{"compound": "Al₂PAs", "space_group": "No. 156", "system": "+2% uniaxial strain along [0001]", "method": "r²SCAN+D3(BJ)", "hole mass (harmonic mean over directions) [m_e]": 0.385}
{"compound": "Mn₃NiCu₂Al₆", "space_group": "No. 10", "system": "at 3 GPa", "method": "PBEsol", "density of states within about 0.4 eV of the Fermi level [states/eV per atom]": 0.468, "spin polarisation near the Fermi level [%]": -18.35, "largest spin moment on one atom [μB]": 2.062}
{"compound": "RhAl₅", "space_group": "No. 38", "system": "-1.5% uniaxial strain along [010]", "method": "PBEsol", "volume [Å³ per atom]": 15}
{"compound": "GeSiO₄", "space_group": "No. 65", "system": "-1.2% uniaxial strain along [100]", "method": "PBE", "lattice constant a [Å]": 6.053, "lattice constant b [Å]": 6.192, "lattice constant c [Å]": 2.813, "density [g/cm³]": 5.188, "mean distance to the nearest neighbour [Å]": 1.814, "shortest distance from O to its first shell of neighbours [Å]": 1.796}